We ran r²SCAN on tetragonal PtPd6Hf in P4/mmm and found that its DOS(E_F) (with SOC) is 0.86 per eV per atom. We ran r²SCAN on tetragonal PdSbO4 in I4_1md and found that its DOS(E_F) (with SOC) is 0.12 per eV per atom.